Q: What does MACE-MPA-0 (machine-learned potential) give for Pb2SiC (R3m) (remark: doubtful: it relaxed to a cell whose proportions differ from the given one's by over 8%)?
A: The average volume per atom is 26.0 Å3/atom.

Task: estimate the PBEsol result for Au3Ga3Bi2 (Pmm2).
Answer: electronic DOS in a window of about ±0.2 eV centered on the Fermi energy 0.443 states/eV per atom

Task: estimate the PBEsol result for LaYO3 (#156) (at 2.5 GPa).
Answer: average volume per atom 14.4 Å3/atom

Task: estimate the MACE-MPA-0 (machine-learned potential) result for EuGe2-type BaSi2 (+3% shear strain between [11-20] and [0001]).
Answer: strain energy 3.189 meV/atom and shear stress σs 1.329 GPa

Q: What does HSE06 give for AlB5N6 (Amm2)?
A: The calculated band-gap energy is 3.79 eV.

Q: What does PBE+U give for SrCoC2O6 (#12)?
A: The average volume per atom is 12.0 Å3/atom.

Q: What does MACE-MPA-0 (machine-learned potential) give for ScGdCuO4 (Cmcm)?
A: The ΔHf is -2.72 eV atom⁻¹.

Task: estimate the rSCAN result for Li2TaNbO6 (C2) (+2% uniaxial strain along [001]).
Answer: calculated band-gap energy 4.26 eV

Task: estimate the PBE result for Nd2PdO4 (I4/mmm) (remark: doubtful).
Answer: ΔHf -2.20 eV atom⁻¹

Q: What does PBEsol give for NaLiNb2O6 (#146)?
A: The a is 5.336 angstrom, the lattice parameter c is 13.80 angstrom, the mass density is 4.565 g cm⁻³, the average nearest-neighbor distance ⟨dNN⟩ is 1.957 angstrom, the distance from niobium to the closest atom in its first coordination shell is 1.884 angstrom and the d_max from Nb to its first coordination shell is 2.109 angstrom.

Task: estimate the HSE06@PBE result for Ga2AlAs3 (#119) (+1% uniaxial strain along [110]).
Answer: calculated band-gap energy 1.26 eV

Task: estimate the PBE result for Rh3Cu3Ni2 (#166).
Answer: electronic DOS in a window of about ±0.2 eV centered on the Fermi energy 1.407 states/eV per atom, degree of spin polarisation around EF -26.13 % and largest atomic spin magnetic moment 0.470 Bohr magnetons

Task: estimate the r2SCAN+rVV10 result for InCrBr3 (P21/c) (-1.5% biaxial strain in the (001) plane, other dimensions held).
Answer: largest atomic spin magnetic moment 3.780 Bohr magnetons

Task: estimate the HSE06@PBE result for NaAuC2N2 (#148) (-0.5% biaxial strain in the (0001) plane).
Answer: calculated band-gap energy 1.99 eV

Q: What does LDA give for ordered Ga0.5Al0.5P (#115) (+2% biaxial strain in the (001) plane)?
A: The strain energy is 6.632 meV/atom and the mean biaxial stress (tension positive) is 2.589 GPa.

Q: What does r2SCAN give for ordered Sc0.5Al0.5N (#156)?
A: The lowest q = 0 optical phonon frequency ν_opt (minus sign if imaginary) is 213.1 cm⁻¹, the average high-frequency dielectric constant is 5.393, the direction-averaged n(0) is 2.322 and the birefringence (ne − no) is -0.013.